ordered Sn0.5Ge0.5PtO4 (space group #71) | r2SCAN (remark: doubtful: the cell and its end members may not have kept one structure) | E_mix (ref. SnPtO4 and GePtO4, both Cmmm) 14.55 meV per atom